[PBEsol] intermetallic TaCu5 (P-62m, No. 189): density of states within about 0.2 eV of the Fermi level = 0.426 states/eV per atom, shear modulus (Hill average) = 60.20 GPa, Young's modulus (Hill average) = 162.5 GPa, elastic constant C11 = 294.4 GPa, elastic constant C12 = 163.8 GPa, elastic constant C13 = 103.2 GPa